Simulation summary

When the gas-phase reaction SeH(OMe) → Se + MeOH is calculated with PBE0-D3(BJ) (remark: not checked against measurements; the products need a change of spin), the one-step activation enthalpy at 298 K is 164.7 kJ/mol and the ΔS‡ (298 K, 1 bar), one step is -5 J/(mol K).
When the gas-phase reaction Ti(MeCp)(OtBu)3 → Ti(MeCp)(OH)(OtBu)2 + Me2C=CH2 is calculated with PBE0-D3(BJ) (remark: not checked against measurements), the one-step activation enthalpy at 298 K is 226.5 kJ/mol and the ΔS‡ (298 K, 1 bar), one step is 6 J/(mol K).
When the gas-phase reaction Si(OMe)3(OtBu) → Si(OH)(OMe)3 + Me2C=CH2 is calculated with CCSD(T)//PBE0-D3(BJ) (remark: not checked against measurements), the one-step activation enthalpy at 298 K is 237.2 kJ/mol.
We ran PW6B95-D3(BJ)//ωB97X-D3(BJ) on the gas-phase oxidative-addition pathway from CuCl + CH$_{3}$OH to CuH(CH$_{3}$O)Cl (remark: the same calculation in ωB97M-V missed its lab check on activation energies) and found that its enthalpy of activation at 298 K (triplet pathway, from separated reactants) is 261.5 kJ/mol.